Task: estimate the rev-vdW-DF2 with HSE06 band edges result for Li on Al's site in zinc-blende AlAs (space group F-43m) (with the pure elements as reservoirs) (remark: not checked against measurements).
Answer: defect formation enthalpy with the Fermi energy at midgap 1.37 eV and most stable charge state with the Fermi level at midgap -2 e

Q: What does r²SCAN give for an O vacancy holding one H in amorphous In-Ga-Zn oxide (In:Ga:Zn = 1:3:6) (charge -1, with H bonded to Zn at 1.65 Å, Zn at 1.66 Å, and 2.59 Å from the nearest O) (remark: a learned potential made the glass; this method's wavenumbers just missed their lab check)?
A: The wavenumber of the stiffest harmonic H mode is 1759 cm^-1 and the H Bader charge is -0.46 e.

Q: What does LAK on r²SCAN geometries give for F-doped ZnO (P63mc, 6.25% of O sites substituted, 2.6×10²¹ cm⁻³) (periodic neutral impurities, r2SCAN lattice of the undoped host, spin-orbit coupling neglected) (remark: not checked against measurements)?
A: The Fermi energy above the conduction band edge for jellium doping of the pure host to the same electron density is 1.746 eV.

Q: What does r²SCAN-D4//ωB97X-D3(BJ) give for the gas-phase dissociative electron attachment e⁻ + SiF3(acac) → SiF2(acac) + F⁻ (acac: acetylacetonato) (remark: not checked against measurements)?
A: The minimum energy thermochemically required for the reaction at 0 K is 1.70 eV.